First-principles data

1. In2CuAgS4 (I-42m, tetragonal), +1.12% shear deformation between [001] and [110]: DFT-HSE06 mean nearest-neighbour distance 2.399 angstrom, minimum first-shell coordination distance d_min of In 2.483 angstrom, maximum first-shell bond length around indium 2.486 angstrom
2. C10H10Fe (P21/c), at 2 GPa: DD-r2SCANH computed band-gap energy 6.81 eV
3. BiSb3S2Se2Te2 (Pm), -2.4% uniaxial strain along [100]: rev-vdW-DF2 mean atomic volume 28.8 Å³ per atom
4. Ga2Al4P3Sb3 (P-4m2), P-4m2 order with 22% unlike pairs: DFT-HSE06 computed min. direct gap 1.104 eV
5. SnUS (P4/nmm, tetragonal): DFT-HSE06 (remark: doubtful: the cells may be in different spin or electronic states, so their differences needn't come from the stated change) lowest zone-center optical phonon frequency (negative if imaginary) -30.89 cm^-1
6. W2MoSi2 (P4/mbm): PBEsol+DMFT largest long-lived d-shell local moment in the paramagnetic state 0.090 μB, largest equal-time local magnetic moment of any d shell 1.748 μB, quasi-particle mass in units of the bare band mass 1.053
7. ordered In2Se0.5S0.5 (R-3m, rhombohedral), P = 4 GPa: OFR2 computed band-gap energy 0.00 eV
8. Mg4Co (Ibam): DFT-PBEsol ΔH_f 0.08 eV atom⁻¹